{"compound": "α-alumina", "system": "Vac_O-Vac_O associate, charge +1, spin 1/2, about Ci symmetry, nucleus: Al with 4 O at 1.85 to 1.97 Å, 3.27 Å from the atom with the most spin, mean of 2 alike", "method": "HSE06", "²⁷Al nuclear quadrupole coupling constant (NQCC) [MHz]": 8.53, "quadrupole asymmetry parameter": 0.63, "local spin population from Voronoi analysis [electrons]": 0.098, "s-orbital spin population in the atom's PAW sphere [electrons]": -0.010, "p-orbital spin population in the atom's PAW sphere [electrons]": 0.007, "atomic d spin population ρd (PAW sphere) [electrons]": 0.007}
{"compound": "aluminum nitride (AlN)", "system": "Cl_N center, charge -1, spin 1/2, about Cs symmetry, nucleus: Al with 3 N at 1.89 to 1.99 Å and 1 Cl at 2.31 Å, with the most spin", "method": "HSE06", "²⁷Al nuclear quadrupole coupling constant (NQCC) [MHz]": 6.25, "quadrupole asymmetry parameter": 0.82, "local spin population from Voronoi analysis [electrons]": 0.235, "s-orbital spin population in the atom's PAW sphere [electrons]": 0.008, "p-orbital spin population in the atom's PAW sphere [electrons]": 0.041, "atomic d spin population ρd (PAW sphere) [electrons]": 0.022}